Formula	Space group	Case	Method	Result	experiment
O<sub>4</sub>SrTe	Pbcn	-	r²SCAN+rVV10	ρ<sub>calc</sub> 5.08 g/cm^3; energy relative to competing phases -91 meV per atom; cohesive energy (E<sub>coh</sub>) 4.65 eV/atom	-
AgTe<sub>5</sub>	Cmcm	-	DFT (r2SCAN)	ρ<sub>calc</sub> 6.88 g/cm^3; energy relative to competing phases 41 meV per atom; cohesive energy (E<sub>coh</sub>) 2.35 eV/atom; total density of states (TDOS) at E<sub>F</sub> 0.51 per eV per atom	-
NaErGeO4	Pnma	-	hybrid DFT (HSE06)	ρ<sub>calc</sub> 5.70 g/cm^3; energy relative to competing phases -36 meV per atom	-
AlGaMn	Amm2	-	DFT (r2SCAN)	ρ<sub>calc</sub> 5.16 g/cm^3; energy relative to competing phases 59 meV per atom; cohesive energy (E<sub>coh</sub>) 3.39 eV/atom; total density of states (TDOS) at E<sub>F</sub> 0.43 per eV per atom	-
alpha-Nd<sub>2</sub>S<sub>3</sub>	-	-	HSE06+D3	ρ<sub>calc</sub> 5.63 g/cm^3; energy relative to competing phases -88 meV per atom	density 5.5 g/cm³ (orthorhombic)
In<sub>2</sub>S<sub>4</sub>Y	R-3m	-	r²SCAN+rVV10	ρ<sub>calc</sub> 4.06 g/cm^3; energy relative to competing phases 146 meV per atom; cohesive energy (E<sub>coh</sub>) 4.34 eV/atom; total density of states (TDOS) at E<sub>F</sub> 0.46 per eV per atom	-
CdSTe<sub>2</sub>Zn<sub>2</sub>	Cmc2<sub>1</sub>	-	r²SCAN+rVV10	ρ<sub>calc</sub> 5.47 g/cm^3; energy relative to competing phases 46 meV per atom; cohesive energy (E<sub>coh</sub>) 2.76 eV/atom	-
NaBaGe	Cmcm	-	DFT (r2SCAN)	ρ<sub>calc</sub> 3.65 g/cm^3; energy relative to competing phases 25 meV per atom; cohesive energy (E<sub>coh</sub>) 2.79 eV/atom; total density of states (TDOS) at E<sub>F</sub> 0.36 per eV per atom	-
Nd2Zr2O7	Fd-3m	-	DFT (r2SCAN)	ρ<sub>calc</sub> 6.30 g/cm^3; energy relative to competing phases -27 meV per atom	density 6270 kg/m³
Ac<sub>2</sub>HgNi<sub>2</sub>	Cmmm	-	DFT (r2SCAN)	ρ<sub>calc</sub> 10.17 g/cm^3; energy relative to competing phases -13 meV per atom; cohesive energy (E<sub>coh</sub>) 3.72 eV/atom; total density of states (TDOS) at E<sub>F</sub> 0.75 per eV per atom	-
AuGaS<sub>5</sub>Zn<sub>3</sub>	P1	-	r²SCAN+rVV10	ρ<sub>calc</sub> 5.18 g/cm^3; energy relative to competing phases 61 meV per atom; cohesive energy (E<sub>coh</sub>) 3.47 eV/atom	-
CsNaS<sub>3</sub>	Cmc2<sub>1</sub>	-	r²SCAN+rVV10	ρ<sub>calc</sub> 3.05 g/cm^3; energy relative to competing phases 29 meV per atom; cohesive energy (E<sub>coh</sub>) 3.12 eV/atom	-
Ac<sub>6</sub>IrO<sub>12</sub>	R-3	-	DFT (r2SCAN)	ρ<sub>calc</sub> 8.66 g/cm^3; energy relative to competing phases 9 meV per atom; cohesive energy (E<sub>coh</sub>) 6.34 eV/atom	-
GeSe<sub>2</sub>Sr	P2<sub>1</sub>/c	-	r²SCAN+rVV10	ρ<sub>calc</sub> 4.71 g/cm^3; energy relative to competing phases 90 meV per atom; cohesive energy (E<sub>coh</sub>) 4.10 eV/atom	-
Bi<sub>15</sub>O<sub>48</sub>Sc<sub>16</sub>Tc	R3	-	DFT (r2SCAN)	ρ<sub>calc</sub> 7.22 g/cm^3; cohesive energy (E<sub>coh</sub>) 5.54 eV/atom	-
AgHgO<sub>4</sub>V	C2	-	DFT (r2SCAN)	ρ<sub>calc</sub> 7.07 g/cm^3; energy relative to competing phases 28 meV per atom; cohesive energy (E<sub>coh</sub>) 4.17 eV/atom	-
GeScTe<sub>3</sub>	P2<sub>1</sub>/m	-	r²SCAN+rVV10	ρ<sub>calc</sub> 5.60 g/cm^3; energy relative to competing phases 72 meV per atom; cohesive energy (E<sub>coh</sub>) 3.83 eV/atom; total density of states (TDOS) at E<sub>F</sub> 0.37 per eV per atom	-
AlFe<sub>5</sub>Mn<sub>2</sub>	I4/mmm	-	DFT (r2SCAN)	ρ<sub>calc</sub> 6.94 g/cm^3; energy relative to competing phases 59 meV per atom; cohesive energy (E<sub>coh</sub>) 4.22 eV/atom; total density of states (TDOS) at E<sub>F</sub> 0.40 per eV per atom	-
PPd<sub>3</sub>	Pnma	nonmagnetic calculation	DFT (r2SCAN)	ρ<sub>calc</sub> 9.92 g/cm^3; cohesive energy (E<sub>coh</sub>) 4.43 eV/atom; total density of states (TDOS) at E<sub>F</sub> 0.323 per eV per atom	PPd3 (Pnma): density 10.275 g/cm³ (x-ray)
3R-CS<sub>2</sub>Ta<sub>2</sub>	-	-	r²SCAN+D4	ρ<sub>calc</sub> 9.02 g/cm^3; energy relative to competing phases 14 meV per atom; total density of states (TDOS) at E<sub>F</sub> 0.27 per eV per atom	-
MgRu<sub>3</sub>Tm<sub>4</sub>	Im-3m	-	DFT (r2SCAN)	ρ<sub>calc</sub> 10.56 g/cm^3; energy relative to competing phases 106 meV per atom; total density of states (TDOS) at E<sub>F</sub> 0.67 per eV per atom	-
Gd2W4O15	P21/c	-	r²SCAN+rVV10	ρ<sub>calc</sub> 6.40 g/cm^3; energy relative to competing phases 47 meV per atom; cohesive energy (E<sub>coh</sub>) 6.76 eV/atom	-
Ca2CoMoO6	C2/m	-	r²SCAN+U	ρ<sub>calc</sub> 4.72 g/cm^3; energy relative to competing phases 29 meV per atom	-
NaCl-type TeY	-	-	DFT (r2SCAN)	ρ<sub>calc</sub> 6.14 g/cm^3; energy relative to competing phases 35 meV per atom; cohesive energy (E<sub>coh</sub>) 4.72 eV/atom; total density of states (TDOS) at E<sub>F</sub> 0.58 per eV per atom	-